First-principles data

r²SCAN run on KBaP [F-43m], temperature: 300, doping: 20 finished: transport effective mass of electrons for n = 10²⁰ cm⁻³ at 300 K = 1.05 m0, n-type PF_max (best axis, 300 K, τ = 10 fs) = 29.2 μW/(cm K²), p-type Fermi surface complexity factor N_v*K* at 10²⁰ cm⁻³ and 300 K = 6.1, best-axis power factor S²σ at optimal hole doping at 300 K for a relaxation time of 10 fs = 31.1 μW/(cm K²)